Computed values

At the LDA level, stannous bromide (SnBr2) (P-3m1) shows a V/N of 31 Å3/atom.
At the r²SCAN level, Al2B2P3N (P3m1) shows a V/N of 13 Å3/atom.
At the GFN1-xTB (tight binding) level, CuPt-ordered Ga2PAs (R3m) (at 0.5 GPa) shows a V/N of 23 Å3/atom.
At the rev-vdW-DF2 level, HfVPb3S10 (P3m1) shows an enthalpy of formation of -0.5 eV/atom.
At the PET-OMat-S (machine-learned potential) level, GaAlNi3Ti (Pmm2) (remark: doubtful) shows a Voigt–Reuss–Hill shear modulus of 31.47 GPa, a Hill-averaged Young's modulus of 88.34 GPa, an isotropic Poisson ratio (VRH) of 0.404, a polycrystalline P-wave velocity of 5.266 km/s, a vt (polycrystal) of 2.116 km/s and a Debye characteristic temperature from elastic data of 306.4 K.
At the vdW-DF-cx level, BiTi (P213) (remark: doubtful: it includes the strain energy of another functional's geometry) shows an enthalpy of formation of -0.2 eV/atom.
According to TASK, Cr5B3 (I4/mcm) (+2.25% shear strain between [001] and [100]) has an average DOS within approximately ±0.4 eV of the Fermi level of 0.734 states/eV per atom.
According to PET-MAD-S 1.6 (machine-learned potential), kesterite-type copper zinc silicon sulfide has a bulk modulus K of 80 GPa.
According to PBEsol, SmCo2P2 (I4/mmm) (+1.6% uniaxial strain along [001], other dimensions held) has a mean nearest-neighbour distance of 2.372 angstrom, a minimum first-shell distance around Sm of 2.988 angstrom and a longest Sm–neighbour distance in the first coordination sphere of 3.097 angstrom.
According to r²SCAN, W3Ta2C2N3 (Amm2) (-4.5% biaxial strain in the (010) plane) (remark: doubtful) has an energy difference ΔE with respect to the unstrained lattice of 130.2 meV atom⁻¹.
At the rVV10 level, C2N2Te4 (P21/c) shows a calculated density of 4.027 g/cm^3, a mean nearest-neighbour distance of 1.796 angstrom, a cell length a of 9.493 angstrom, a b of 9.172 angstrom, a c lattice constant of 11.46 angstrom and a β angle of the conventional unit cell of 111.7 degrees.
According to HSEsol, Ni6Pd2CoFe3 (P4mm) (+1.5% biaxial strain in the (110) plane, other dimensions held) has an average DOS within approximately ±0.4 eV of the Fermi level of 0.287 states/eV per atom, a spin polarisation near the Fermi level of -26.63 % and a maximum site-projected spin moment of 3.584 Bohr magnetons.